First-principles data

Q: What does r²SCAN give for an O atom (neighbours Zn at 2.05 Å (which has 4 O), In at 2.08 Å (5 O), In at 2.12 Å (5 O), In at 2.23 Å (5 O); 4.55 Å from the defect) at an O vacancy holding one H (charge 0; as H on metal; the missing O was bonded to 1 In, 2 Ga and 1 Zn; nearest metals Ga at 1.8 Å, Zn at 2.1 Å, In at 2.3 Å, Ga at 2.4 Å and In at 3.3 Å) in amorphous InGaZnO$_4$ (remark: not checked against measurements; a learned potential made the glass; it may ionize in a larger cell; this form is never the stable one in HSE06)?
A: The A$_{iso}$(¹⁷O) is -95.0 MHz, the ¹⁷O hyperfine coupling A$_{xx}$ (smallest-magnitude principal value) is -85.0 MHz, the principal value of A(¹⁷O) with the second-largest magnitude is -85.0 MHz and the oxygen-17 principal hyperfine parameter A of largest magnitude is -114 MHz.

Task: estimate the BEEF-vdW on rev-vdW-DF2 geometries result for an ordered monolayer of the phosphonic acid C18H39O3P (R-PO(OH)2 → RPO3H* + H*, R = octadecyl, H* on a surface anion) on clean AlN(10$\bar{1}$0) surface (2.59 molecules/nm², 2 per cell) (remark: not checked against measurements; protons moved, so the layer isn't quite the equation's product).
Answer: monolayer formation energy per molecule from the uncoated substrate and the vapor (negative values favorable) -7.39 eV

Task: estimate the r2SCAN on HSE06 geometries result for a W atom occupying a Hf lattice site in hafnium oxide (No. 29) (charge -1, spin 3/2, about C1 symmetry, nucleus: O with 2 Hf at 2.01 to 2.11 Å and 1 W at 2.07 Å, 2.07 Å from the atom with the most spin) (remark: the electron may be partly the host's own; the sign means little, as η is near 1).
Answer: electric quadrupole interaction constant eQV_zz/h of O-17 -2.31 MHz

Q: What does ωB97M-V/C-PCM//B3LYP-D4 give for the aqueous cleavage of the Mo-O bond of MoO2(OH)-OMoO2OH (a cluster model of MoO3) by water (6 further explicit waters, in pure water, hydrolysis) (remark: this method missed its lab check; the change with temperature is unreliable; the metal has fewer neighbors than in many solids, so may react far more easily than its film; the metal may hold too few waters; ωB97M-V's barriers on metals are below measured ones; forms with a further bridge, which can be much lower, were left out)?
A: The log10 of the Eyring rate constant per bond (s⁻¹) in pure water at 80 °C is 8.0 and the log10 of the Eyring rate constant per bond (s⁻¹) in pure water at 160 °C is 8.8.

Task: estimate the r2SCAN+rVV10 + harmonic transition-state theory on rescaled r2SCAN geometries and vibrations result for S$_\text{i}$ diffusion in tantalum (No. 136) (parallel to [001] (fastest direction), S$_2$ pressure of 1 bar, dilute-solution approximation, ignoring compound precipitation) (remark: not checked against measurements; beyond the dilute limit, so only a formal value).
Answer: base-10 logarithm of the permeability in atoms per meter per second at 100 °C 20.9, base-10 logarithm of the permeability in atoms per meter per second at 400 °C 19.0 and base-10 logarithm of the permeability in atoms per meter per second at 800 °C 18.2

Q: What does RPBE give for B diffusing along the (11$\bar{2}$4)[1$\bar{1}$00] STGB of hcp Ru (remark: the same calculation in r2SCAN missed its lab check)?
A: The excess energy of B on a substitutional site over the most favorable B configuration there is 1.40 eV and the energy of B in the interstitial position above its ground-state configuration there is 0.00 eV.

Task: estimate the GGA-PBEsol result for the band of the bend of OH bonded to Si (mixed with the Si-O stretch of OH bonded to Si; motion of the slab's own bonds; one mode per cell) on amorphous SiO$_2$ slab terminated with 2.1 O-Si(CH3)3 and 2.1 OH per nm² of surface (cell area 1.5 nm²) (remark: such values missed their lab check in r2SCAN+rVV10; one small patch, and a learned potential made the glass).
Answer: ν̃_harm 990 cm-1

Q: What does GGA-PBEsol give for the band of the antisymmetric N-H stretch of weakly hydrogen-bonded NH2 bonded to Hf and Si (the lower in wavenumber of 2 such; one mode per cell) at the reacting site after the step N-H* + N-HfCl3* → (N)2HfCl2* + HCl (earlier: HfCl4 binds at N-H and loses Cl as HCl) on β-Si3N4(0001) with 6.0 NH2 and 6.0 NH per nm² (1.5 nm² cell) (remark: such values missed their lab check in r2SCAN+rVV10; another conformer than in r2SCAN+rVV10; the product may have lower forms)?
A: The ν̃_harm is 3390 cm-1.

Q: What does dielectric-dependent range-separated hybrid r2SCAN give for Ti_ad on free-standing 1L 2H-WSe$_2$ at ε$_{biax}$ = −2% (remark: such values missed their lab check)?
A: The (+1/+2) thermodynamic transition level above the valence band edge is 0.18 eV, the (+1/+2) thermodynamic transition level below the conduction band edge is 2.49 eV and the vacuum-referenced (+2/+1) charge transition level is -5.52 eV.

Task: estimate the r2SCAN on HSE06 geometries result for an In–Mn defect pair (In$_\text{Ga}$–Mn$_\text{Ga}$) in wurtzite gallium nitride (No. 186) (charge -1, spin 5/2, about Cs symmetry, nucleus: N with 2 Ga at 1.88 to 1.89 Å, 1 Mn at 2.06 Å and 1 In at 2.08 Å, 2.06 Å from the atom with the most spin) (remark: in a test radical the isotropic part was over 25% off the all-electron value).
Answer: isotropic part of the nitrogen-14 hyperfine tensor 2.69 MHz and ¹⁴N anisotropic hyperfine constant b (A∥ = a + 2b) 0.36 MHz

Task: estimate the RPBE//rev-vdW-DF2 result for the elementary step SiCl$_4$* → SiCl$_3$* + Cl* on the Ni/Si-terminated NiSi(111) surface precovered by 1.9 Me-amd nm⁻² (1.54 nm² cell, Me-amd: N,N'-dimethylacetamidinate) (remark: the search may have missed a lower arrangement of the layer; the saddle is mainly another motion than the bond's breaking).
Answer: E$_a$,app (from the gas-phase reactant) 1.19 eV

Task: estimate the r2SCAN-D4//ωB97X-D3(BJ) result for the gas-phase dissociative ionization e⁻ + LaCp2(SH) → LaCp(SH)⁺ + Cp + 2 e⁻ (remark: not checked against measurements).
Answer: minimum energy thermochemically required for the reaction at 0 K 9.24 eV

Q: What does LAK on r2SCAN geometries give for an O atom (bonded to 1 In and 2 Ga; to 1 In and 3 Ga without the defect; 2.14 Å from the defect) at an O vacancy holding two H (charge +2; as one H on metal and a hydroxyl; the missing O was bonded to 2 In and 2 Ga; nearest metals Ga at 2.0 Å, In at 2.3 Å, Ga at 2.3 Å, In at 3.0 Å and In at 3.3 Å) in amorphous In-Ga oxide (In:Ga = 1:1) (remark: such values missed their lab check; a learned potential made the glass)?
A: The ¹⁷O C_Q is 3.88 MHz.

Q: What does LC-ωPBE-D3(BJ)/SMD//B3LYP-D4 give for the attack of HF(aq) that breaks the Si–N bond of Si(NH$_2$)$_3$-NH$_2$ (a cluster representing silicon nitride) (6 additional explicit water molecules, 1 M etchant, associative mechanism) (remark: this method missed its lab check; ωB97M-V's Si-N barriers are far below those from measured etch rates)?
A: The overall free-energy barrier ΔG‡ (25 °C, largest climb from the reactants or any earlier minimum) is 26.7 kJ/mol and the log₁₀(k$_{TST}$/s⁻¹) per bond (25 °C, [etchant] = 1 M) is 8.1.

Q: What does rev-vdW-DF2 give for gaseous Mo(C12H10N3)2(NtBu)2 (C12H10N3 has SMILES c1ccc(N=N[N-]c2ccccc2)cc1) (derived from the crystal (space group P21/c, 4 formula units per primitive cell))?
A: The total dipole moment μ$_{tot}$ is 1.70 D and the mean Mo–N bond distance is 2.072 Å.

Task: estimate the ωB97M-V with measured sublimation enthalpies and rev-vdW-DF2's formation energy of the solid result for the growth of solid Mo$_5$Si$_3$ from vapor-phase reactants (5 Mo(C$_6$H$_6$)$_2$ + 3 SiH$_3$N(CH$_3$)$_2$ → Mo$_5$Si$_3$ + 10 C$_6$H$_6$↑ + 3 CH$_3$NCH$_2$↑ + 6 H$_2$↑) (remark: this method missed its lab check).
Answer: reaction enthalpy at 298 K -10.06 eV

Q: What does r2SCAN on r2SCAN+rVV10 geometries give for the reaction Si-CH3 + CH3OH → Si-OCH3 + CH4 of one molecule with one Si-CH3 bond in porous OSG (SiCOH) network of composition Si$_{27}$C$_{18}$O$_{45}$H$_{54}$ with three Si atoms for every two methyl groups (scission of a representative 1.84 Å bond, with 3 O and 1 C around the attacked silicon and 3 H and 1 Si around the leaving carbon, whose other bonds lie 111°, 111° and 111° from it) (remark: not checked against measurements; the glass is a bond-switching model)?
A: The energy of the molecular precursor state relative to the gas-phase molecule plus the empty glass is -0.24 eV.

Q: What does DD-r2SCAN give for a Si–vacancy defect pair (Si$_\text{As}$–V$_\text{Ga}$) in ZB gallium arsenide (net magnetization 0 μB (q = 0), 1 μB (q = -1)) (remark: it has rearranged away from the named sites; the same atoms are lower as another defect; one charge is never the lowest (negative U); one vibration describes it poorly; such values missed their lab check)?
A: The effective vibrational quantum ħΩ at charge 0 along the generalized coordinate Q between charge states 0 and -1 is 21 meV, the HR factor, q = -1, starting at the q = 0 geometry is 36, the effective vibrational quantum ħΩ at charge -1 along the generalized coordinate Q between charge states 0 and -1 is 20 meV and the PL band width W(0 K) for electron capture by the 0 state is 0.10 eV.

Task: estimate the HSE06 on r2SCAN geometries result for interstitial Zn in amorphous GeO$_2$ (q = +1, midgap Fermi level, mean over the most stable site in each supercell) (remark: not checked against measurements; a learned potential made the glass; charge or spin leaves the guest in some cells; an electronic state is unsure).
Answer: solution energy with a gas-phase Zn atom as reference -1.09 eV

Q: What does optB88-vdW//rev-vdW-DF2 give for CH$_2$CHCH adsorbed at 8.6 SiCl nm⁻² precoverage on the Ni-terminated δ-Ni$_2$Si(100) surface (axes b<a<c) (surface cell area 1.05 nm²) (remark: the same calculation in rev-vdW-DF2 missed its lab check on clean surfaces; the surface itself rearranges; the layer rearranges into a higher form than its reference, and a lower one may exist; the layer has a lower arrangement that the search missed)?
A: The formation energy with CH$_4$(g) and H$_2$(g) as reference states is 6.20 eV and the change in adsorbate binding energy from the clean surface (positive = weakened, negative = strengthened) is 3.33 eV.

Q: What does r2SCAN+rVV10 give for tetragonal (P42/nmc) Hf0.5Zr0.5O2 with Sc on 9.38% of the cation sites and P on 9.38% of the cation sites (stress-free, one quasi-random Hf13Zr13Sc3P3O64 cell) (remark: the tetragonal cell is distorted, and is tetragonal only on average)?
A: The Bader charge of Sc (average) is 2.14 e, the Bader charge of Hf (average) is 2.73 e, the Bader charge of Zr (average) is 2.69 e, the Bader charge of P (average) is 3.87 e and the Bader charge of O (average) is -1.38 e.

Q: What does ωB97M-V/SMD//B3LYP-D4 give for the transition state in the aqueous oxidation of the Ge-Ge bond of GeH3-GeH3 (a cluster model of germanium) by peracetic acid with HF (3 further explicit waters, etchant at 1 mol/L, its parts already together, one-step oxidation; at this point: 2 Ge-O bonds form, Ge-Ge breaks, O-O breaks and H transfer) (remark: probably too high, as this functional overestimates saddles with a long O-O bond)?
A: The Ge-Ge WBO (bond to leaving group) is 0.70, the IAO partial charge of the central Ge is 0.39 e, the leaving-germanium IAO charge is 0.36 e and the Wiberg bond order of the Ge–O bond being formed is 0.24.

Task: estimate the r²SCAN result for Pd on C's site in Mo2C (Pbcn).
Answer: Bader charge on Pd -0.93 e, atomic magnetic moment of palladium 0 μB, relaxation volume ΔV$_{rel}$ 14.4 Å3 and shortest palladium-molybdenum distance 2.31 Å

Task: estimate the r2SCAN+rVV10//rev-vdW-DF2 result for TiF$_4$/C54-TiSi$_2$(111) (Si termination, CH$_3$ precoverage 8.8 nm⁻²) (surface cell area 1.36 nm²) (remark: the same calculation in rev-vdW-DF2 missed its lab check on clean surfaces; the surface itself rearranges; may include a further rebuilding of the surface).
Answer: E$_{ad}$ (negative = bound) -0.35 eV and change in adsorbate binding energy from the clean surface (positive = weakened, negative = strengthened) -0.06 eV